Calculated properties

DD-PBE0 on HSE06 geometries run on beta-silicon nitride (P6_3/m, No. 176), Hf-for-Si substitution (HfSi), charge -1, spin 1/2, about Cs symmetry, nucleus: N with 2 Si at 1.65 to 1.68 Å and 1 Hf at 2.00 Å, 2.0 Å from the atom with the most spin, mean of 2 alike finished: isotropic ¹⁴N hfcc = 6.05 MHz, ¹⁴N anisotropic hyperfine constant b (A∥ = a + 2b) = 1.23 MHz, ¹⁴N nuclear quadrupole coupling constant = 1.37 MHz, site spin magnetisation (Voronoi-cell integration) = 0.045 electrons
DD-PBE0 on HSE06 geometries run on wurtzite aluminum nitride, vacancy-vacancy pair (VAl–VN), charge -1, spin 1/2, about Cs symmetry, nucleus: N with 4 Al at 1.85 to 1.91 Å, 1.85 Å from the atom with the most spin, mean of 2 alike, the higher in isotropic coupling's size of 2 such finished: isotropic ¹⁴N hfcc = 7.39 MHz, ¹⁴N anisotropic hyperfine constant b (A∥ = a + 2b) = 1.78 MHz, ¹⁴N nuclear quadrupole coupling constant = 0.33 MHz, site spin magnetisation (Voronoi-cell integration) = 0.036 electrons